{"compound": "CrFePd6", "space_group": "P4/mmm", "method": "MS-PBEl", "density of states within about 0.4 eV of the Fermi level [states/eV per atom]": 0.993, "spin polarisation near the Fermi level [%]": 17.95, "largest spin moment on one atom [μB]": 3.497}
{"compound": "rutile-type WO2", "system": "point defect S_O, dopant: S, 25%", "method": "WC", "density of states within about 0.4 eV of the Fermi level [states/eV per atom]": 0.324}